Simulation summary

Compound & Symmetry & System & Functional & Remark & Result \\
\hline
o-Hf$_{0.5}$Zr$_{0.5}$O$_2$(100) on a-SiO$_2$ & - & O atom (bonded to 2 Hf at 2.11 to 2.23 Å and 2 Zr at 2.13 to 2.22 Å; 2.4 Å from the defect's centre; 5.0 Å into the orthorhombic Hf0.5Zr0.5O2 from the interface) at an O vacancy (charge -2; 5.7 Å into the orthorhombic Hf0.5Zr0.5O2 from the interface) in a stack & PBEsol ΔSCF on HSE06 geometries & atoms' shifts narrowly missed their lab check; one small model of the interface; the alloy is an ordered stand-in & O 1s core-level shift relative to the same atom in the defect-free structure -0.18 eV; O 1s core-level shift in the initial-state approximation, with respect to the same atom in the absence of the defect -0.12 eV; final-state contribution to the O 1s core-level shift relative to the same atom without the defect -0.06 eV \\
glassy InGaZnO$_4$ & - & O atom (neighbours In at 2.11 Å (which has 5 O), In at 2.12 Å (5 O), In at 2.13 Å (5 O); 2.81 Å from the defect) at an O vacancy (charge 0; the missing O was bonded to 1 In, 1 Ga and 1 Zn; nearest metals Ga at 1.7 Å, Zn at 1.8 Å, In at 2.4 Å, Zn at 3.2 Å and In at 3.4 Å) & HSE06 ΔSCF on r2SCAN geometries & not checked against measurements; a learned potential made the glass & O 1s BE shift vs. mean O BE of the defect-free film -0.15 eV \\
amorphous indium zinc oxide with an atomic In:Zn ratio of 5:1 & - & O atom (neighbours In at 2.05 Å (which has 4 O), In at 2.06 Å (6 O), In at 2.07 Å (6 O); 2.53 Å from the defect) at interstitial H (charge -1; as H on metal; nearest metals Zn at 1.6 Å, In at 1.9 Å, In at 2.9 Å, Zn at 3.1 Å and In at 3.5 Å) & HSE06 ΔSCF on r2SCAN geometries & not checked against measurements; a learned potential made the glass; usually not the lowest form at this charge; without the cell's charged background, about 0.2 eV higher per unit of positive charge & O 1s BE shift vs. mean O BE of the defect-free film -0.51 eV \\
atomistic model 3 of SiO$_2$ on the (001) surface of silicon & - & O atom (bonded to 2 Si at 1.61 to 1.62 Å with an angle of 157°; 4.7 Å into the amorphous SiO2 from the interface) in a stack & r2SCAN ΔSCF on HSE06 geometries & atoms' shifts narrowly missed their lab check; one small model of the interface & ΔE$_B$(O 1s) referenced to the average line position inside the a-SiO$_2$ layer 0.15 eV \\
Si(100)-(2×1) with every dimer capped by one OH and one H, the OH groups aligned on one side of the row & - & O atom (in C5H2F6O2; bonded to C, and to Si of the surface; accepting an H bond from O) of reacted hexafluoroacetylacetone (enol) (inserted into a surface Si-Si bond), adsorbate coverage of 0.85 per nm² & r2SCAN ΔSCF on r2SCAN+rVV10 geometries & not checked against measurements; other products may be lower & core-level O 1s binding-energy shift (relative to O bonded to C in gaseous Hhfac) -2.12 eV; initial-state part of the O 1s shift (relative to O bonded to C in gaseous Hhfac) -0.41 eV; final-state (screening) part of the O 1s shift (relative to O bonded to C in gaseous Hhfac) -1.71 eV \\
adsorbate-free Cu (111) facet & - & O atom (bonded to 2 H, and to Cu of the surface) of intact adsorbed H2O, adsorbate coverage of 1.14 per nm² & RPBE ΔSCF on r2SCAN+rVV10 geometries & not checked against measurements & O 1s CLS relative to O coordinated to 2 H in an isolated H$_2$O molecule, with the pre-adsorption surface work function added -2.14 eV \\
amorphous HfO$_2$ with an amorphous La$_2$O$_3$ overlayer & - & O atom (bonded to 3 Hf at 2.17 to 2.24 Å and 1 La at 2.50 Å; 0.8 Å into the amorphous HfO2 from the interface) in a stack & r2SCAN ΔSCF on HSE06 geometries & atoms' shifts narrowly missed their lab check; one small model of the interface; includes this model's interface dipole & ΔE$_B$(O 1s) referenced to the average line position inside the a-La$_2$O$_3$ layer 1.27 eV \\
quartz (SiO$_2$) & No. 154 & oxygen–hafnium complex (O$_{i}$–Hf$_{Si}$), charge 0, atom: O with 1 O at 1.54 Å, 1 Hf at 2.05 Å and 1 Si at 2.08 Å, part of the defect & r2SCAN ΔSCF & such values missed their lab check; less sure, as charge may have moved towards the hole & O 1s binding energy shift with respect to the pristine bulk 0.53 eV; ΔE$_B$(O 1s) due to final-state effects (vs. the pristine host) -1.08 eV \\
H-terminated Si$_{0.5}$Ge$_{0.5}$(100)-(2×1) (one H per dimer atom) & - & O atom (in C3H7O; bonded to C, and to Si of the surface) of reacted acetone (turned into C3H7O (with H from the slab, on Si)), adsorbate coverage of 0.82 per nm² & r2SCAN ΔSCF on r2SCAN+rVV10 geometries & not checked against measurements; one random arrangement of the alloy; other products may be lower & core-level O 1s binding-energy shift (relative to O bonded to C in gaseous acetone) -1.68 eV; initial-state part of the O 1s shift (relative to O bonded to C in gaseous acetone) 0.69 eV; final-state (screening) part of the O 1s shift (relative to O bonded to C in gaseous acetone) -2.37 eV \\
bare Ru(0001) & - & O atom (in C3NiO3; bonded to C; O-C 1.14 Å) of the adsorbed product of the step Ni(CO)4 → Ni(CO)3* + CO*, coverage 0.99 per nm² & r2SCAN ΔSCF on r2SCAN+rVV10 geometries & not checked against measurements; the product may have lower forms & chemical shift of the oxygen 1s binding energy relative to oxygen bonded to carbon in Ni(CO)$_4$ vapour, corrected by adding the work function of the adsorbate-free surface -2.90 eV; initial-state term of ΔE$_B$(O 1s) relative to O attached to C in Ni(CO)$_4$ gas, after adding the work function Φ of the adsorbate-free surface -0.12 eV; final-state contribution to the O 1s core-level shift relative to O bonded to C in gas-phase Ni(CO)$_4$, with the work function of the adsorbate-free surface added -2.78 eV \\
hydroxylated (-111) surface of monoclinic HfO$_2$ with 2.3 terminal and 2.3 bridging OH groups per nm² & - & O atom (bonded to C, and to Hf of the surface; accepting an H bond from O) of intact adsorbed acetylacetone (enol), adsorbate coverage of 0.76 per nm² & PBEsol ΔSCF on r2SCAN+rVV10 geometries & not checked against measurements; at best metastable, as a reacted form is lower; a bond of the surface opens & O 1s core-electron binding energy (CEBE) shift referenced to O attached to C in an isolated Hacac molecule -1.05 eV \\
amorphous indium zinc oxide with an atomic In:Zn ratio of 1:3 & - & O atom (neighbours In at 2.05 Å (which has 4 O), Zn at 2.12 Å (4 O), Zn at 2.14 Å (5 O), Zn at 2.19 Å (5 O); 2.74 Å from the defect) at an O vacancy (charge 0; the missing O was bonded to 1 In and 3 Zn; nearest metals In at 1.7 Å, Zn at 1.8 Å, Zn at 1.9 Å, Zn at 2.3 Å and Zn at 3.4 Å) & LAK ΔSCF on r2SCAN geometries & not checked against measurements; a learned potential made the glass & O 1s BE shift vs. mean O BE of the defect-free film 0.06 eV \\
amorphous HfO$_2$ film with TaN(001) top and bottom electrodes & - & O atom (bonded to 1 Ta at 2.03 Å and 2 Hf at 2.07 to 2.11 Å; 1.9 Å into the amorphous HfO2 from the electrode's outer plane) in a stack & r2SCAN ΔSCF & atoms' shifts narrowly missed their lab check; one small model of the interface; the shift's zero is unsure by a few tenths of an eV & O 1s binding energy shift relative to the average in amorphous HfO$_2$ at 3 to 5.5 Å from the metal -0.37 eV \\
amorphous InGaZnO$_4$ with an amorphous SiO$_2$ overlayer & - & O atom (bonded to 1 Si at 1.67 Å and 2 In at 2.09 to 2.24 Å; 2.7 Å from the defect's centre; 0.3 Å into the amorphous SiO2 from the interface) at an O vacancy with added 2 F (charge 0; 1.3 Å into the amorphous InGaZnO4 from the interface) in a stack & PBEsol ΔSCF on HSE06 geometries & atoms' shifts narrowly missed their lab check; one small model of the interface & O 1s core-level shift relative to the same atom in the defect-free structure 0.36 eV; O 1s core-level shift in the initial-state approximation, with respect to the same atom in the absence of the defect 0.36 eV; final-state contribution to the O 1s core-level shift relative to the same atom without the defect 0.00 eV \\
glassy Ga$_2$O$_3$ & - & O atom (neighbours Ga at 1.82 Å (which has 4 O), Ga at 1.84 Å (4 O), Ga at 2.04 Å (4 O); 2.53 Å from the defect) at an O vacancy holding two H (charge 0; as two H on metals; the missing O was bonded to 3 Ga; nearest metals Ga at 1.8 Å, Ga at 1.8 Å, Ga at 2.5 Å, Ga at 3.1 Å and Ga at 3.5 Å) & LAK ΔSCF on r2SCAN geometries & not checked against measurements; a learned potential made the glass & O 1s BE shift vs. mean O BE of the defect-free film -0.58 eV \\
amorphous HfO2 on amorphous InGaZn4O7 & - & O atom (bonded to 1 H at 0.97 Å, 1 Zn at 1.98 Å and 1 Hf at 2.24 Å; bonded to the added H; 1.2 Å into the amorphous InGaZn4O7 from the interface) at an O vacancy with added NH (charge +4; 0.4 Å into the amorphous InGaZn4O7 from the interface) in a stack & r2SCAN ΔSCF on HSE06 geometries & atoms' shifts narrowly missed their lab check; one small model of the interface; includes a wider rearrangement of the stack; atoms move off their sites; the passivant doesn't stay bonded at the defect & E$_B$ − ⟨E$_B$⟩ for O 1s (average taken inside the amorphous InGaZn$_4$O$_7$ without the defect) 2.26 eV \\
c-In$_2$O$_3$ & - & vacancy–silicon complex (Vac$_{In}$–Si$_{In}$), charge -2, on the In site with 6 O at 2.18 Å and the In site with 6 O at 2.13 to 2.23 Å, atom: O with 1 Si at 1.63 Å and 2 In at 2.13 to 2.41 Å, 1.6 Å from the defect & r2SCAN ΔSCF & such values missed their lab check & O 1s binding energy shift with respect to the pristine bulk -0.22 eV; O 1s initial-state CLS vs. defect-free bulk -0.91 eV; ΔE$_B$(O 1s) due to final-state effects (vs. the pristine host) 0.69 eV \\
bare, unpassivated (110) RuAl & - & O atom (bonded to H and C, and to Ru of the surface) of intact adsorbed acetic acid, adsorbate coverage of 1.00 per nm² & r2SCAN ΔSCF on r2SCAN+rVV10 geometries & not checked against measurements & XPS chemical shift of O 1s vs. O bonded to H and C in the free AcOH molecule, corrected by adding the adsorbate-free surface's work function -2.21 eV; initial-state part of the O 1s shift (relative to O bonded to H and C in gaseous AcOH, after adding the adsorbate-free surface's work function) 1.17 eV; final-state (screening) part of the O 1s shift (relative to O bonded to H and C in gaseous AcOH, after adding the adsorbate-free surface's work function) -3.38 eV \\
Al2O3 on Al0.25Ga0.75N(0001) & - & O atom (bonded to 3 Ga at 1.92 to 2.23 Å and 1 Al at 1.94 Å; 0.1 Å from the defect's centre; 1.4 Å into the Al0.25Ga0.75N from the interface at the Ga face (0001) of Al0.25Ga0.75N) at an N vacancy (charge +3; 1.5 Å into the Al0.25Ga0.75N from the interface at the Ga face (0001) of Al0.25Ga0.75N) in a stack & r2SCAN ΔSCF on HSE06 geometries & atoms' shifts narrowly missed their lab check; one small model of the interface; the glass has partly ordered; includes a wider rearrangement of the stack; atoms move off their sites; not converged with the cell's size & O 1s core-level shift relative to the same atom in the defect-free structure 1.80 eV \\
amorphous In-Ga-Zn oxide (In:Ga:Zn = 2:1:1) & - & O atom (neighbours Zn at 1.89 Å (which has 4 O), Zn at 1.96 Å (4 O), In at 2.09 Å (5 O), Zn at 2.19 Å (5 O); 2.5 Å from the defect) at an O vacancy (charge +2; the missing O was bonded to 3 In and 1 Zn; nearest metals In at 2.1 Å, In at 2.4 Å, Zn at 2.5 Å, In at 2.8 Å and Zn at 3.1 Å) & r2SCAN ΔSCF & not checked against measurements; a learned potential made the glass; includes a lasting rearrangement of the glass; without the cell's charged background, about 0.2 eV higher per unit of positive charge & O 1s BE shift vs. mean O BE of the defect-free film -0.28 eV \\
adsorbate-free Rh (111) facet & - & O atom (bonded to C; O-C 1.19 Å) of intact adsorbed dicobalt hexacarbonyl tert-butylacetylene, adsorbate coverage of 1.01 per nm² & RPBE ΔSCF on r2SCAN+rVV10 geometries & not checked against measurements; at best metastable, as a reacted form is lower & core-level O 1s binding-energy shift (relative to O bonded to C in gaseous CCTBA, after adding the adsorbate-free surface's work function) -3.09 eV \\
Ir(111) slab with a p(2×2) array of O adatoms in threefold fcc positions (¼ monolayer) & - & O atom (bonded to H and C; donating an H bond to O) of intact adsorbed HCOOH, adsorbate coverage of 0.98 per nm² & PBEsol ΔSCF on r2SCAN+rVV10 geometries & not checked against measurements & XPS chemical shift of O 1s vs. O bonded to H and C in the free HCOOH molecule, corrected by adding the adsorbate-free surface's work function -1.88 eV \\
4H-SiC & - & oxygen–phosphorus complex (O$_{i}$–P$_{Si}$), 4H polytype, charge -1, on the Si site with 4 C at 1.88 to 1.89 Å, atom: O with 1 P at 1.77 Å, 3 Si at 1.78 to 1.80 Å and 5 C at 2.27 to 2.32 Å, part of the defect & HSE06 ΔSCF on r2SCAN geometries & such values missed their lab check & O 1s core-level binding energy shift relative to substitutional O on the C site in charge state +2 -4.01 eV \\
amorphous gallium zinc oxide with an atomic Ga:Zn ratio of 1:5 & - & O atom (neighbours Ga at 1.80 Å (which has 4 O), Ga at 1.82 Å (4 O), Zn at 1.96 Å (4 O)), quenched, defect-free, sample ID 1 & HSE06 ΔSCF on r2SCAN geometries & not checked against measurements; a learned potential made the glass & O 1s BE shift vs. mean O BE of the defect-free film 0.52 eV \\
bare h-La$_2$O$_3$(0001) & - & O atom (in ClMoO2; bonded to Mo, and to La of the surface; one of 2 alike) of the adsorbed product of the step MoO2Cl2 → MoO2Cl* + Cl*, adsorbate coverage of 0.83 per nm² & r2SCAN ΔSCF on r2SCAN+rVV10 geometries & not checked against measurements; the product may have lower forms; a little less sure, as it converged slowly & O 1s BE shift (reference: O attached to Mo in MoO$_2$Cl$_2$ vapor) -4.07 eV; electronic relaxation part of the oxygen 1s XPS shift, referenced to O attached to Mo in MoO$_2$Cl$_2$ vapour -1.40 eV \\
amorphous In-Ga-Zn oxide (In:Ga:Zn = 4:2:3) & - & O atom (neighbours Ga at 1.82 Å (which has 4 O), Zn at 1.95 Å (4 O), In at 2.23 Å (5 O)), defect-free, quenched sample 2 & LAK ΔSCF on r2SCAN geometries & not checked against measurements; a learned potential made the glass & O 1s BE shift vs. mean O BE of the defect-free film -0.02 eV \\
bare Ge(100), with buckled dimers (p(2×2)) & - & O atom (bonded to 2 Ge of the surface) of reacted O2 (split into 2 × O (on Ge)), coverage 0.78 per nm² & HSE06 ΔSCF on r2SCAN+rVV10 geometries & not checked against measurements; other products may be lower & O 1s binding energy shift relative to O bonded to 2 H in gas-phase H$_2$O -5.43 eV \\
ordered Hf$_{0.5}$Zr$_{0.5}$O$_2$ & No. 7 & gallium incorporated on the hafnium sublattice, polar orthorhombic phase, Hf and Zr in alternate (001) planes, charge -1, atom: O with 1 Ga at 2.10 Å, 2 Zr at 2.11 to 2.26 Å and 1 Hf at 2.29 Å, 2.1 Å from the defect & PBEsol ΔSCF on r2SCAN geometries & such values missed their lab check & oxygen 1s core-electron binding energy minus its value at the same site in the defect-free lattice -0.46 eV; ΔE$_B$(O 1s) relative to the perfect-crystal O site average -0.23 eV \\
a-InGaZnO (In:Ga:Zn = 1:3:6) & - & O atom (neighbours Zn at 1.90 Å (which has 3 O), Ga at 1.93 Å (4 O), Zn at 1.95 Å (4 O), Zn at 2.21 Å (4 O); 2.63 Å from the defect) at an O vacancy holding one H (charge +1; as H on metal; the missing O was bonded to 1 Ga and 3 Zn; nearest metals Ga at 1.7 Å, Zn at 2.1 Å, Zn at 2.4 Å, Zn at 2.8 Å and Zn at 3.3 Å) & HSE06 ΔSCF on r2SCAN geometries & not checked against measurements; a learned potential made the glass; without the cell's charged background, about 0.2 eV higher per unit of positive charge & O 1s BE shift vs. mean O BE of the defect-free film 0.28 eV \\
Si(001)/SiO$_2$/HfO$_2$ structure with lanthanum incorporated in the gate dielectric & - & O atom (bonded to 3 Hf at 2.02 to 2.66 Å; 5.3 Å into the amorphous HfO2 from the SiO2/HfO2 interface nearest the channel's upper face) in a stack & HSE06 ΔSCF & atoms' shifts narrowly missed their lab check; one small model of the interface; includes this model's interface dipole & O 1s XPS chemical shift referenced to the mean line in the interior of the amorphous SiO$_2$ above the channel -2.52 eV \\
a-InGaZnO (In:Ga:Zn = 3:1:2) & - & O atom (of a hydroxyl; neighbours Zn at 2.07 Å (which has 4 O), In at 2.12 Å (5 O); H at 0.981 Å; 0.98 Å from the defect) at interstitial H (charge +1; as a hydroxyl; nearest metals Zn at 2.4 Å, In at 2.7 Å, In at 2.7 Å, In at 2.7 Å and Ga at 3.4 Å) & r2SCAN ΔSCF & a learned potential made the glass; without the cell's charged background, about 0.2 eV higher per unit of positive charge & O 1s BE shift vs. mean O BE of the defect-free film 1.28 eV \\
h-BN & P63/mmc & O on N's site next to a vacancy of B, at the measured lattice, charge -2, atom: O with 2 B at 1.37 Å, part of the defect & r2SCAN ΔSCF & such values missed their lab check & O 1s core-level binding energy shift relative to substitutional O on the N site in charge state +1 -5.40 eV; initial-state contribution to the O 1s core-level shift relative to substitutional O on the N site in charge state +1 -5.60 eV; O 1s XPS shift due to final-state effects (referenced to oxygen substituting for nitrogen in the +1 charge state) 0.20 eV \\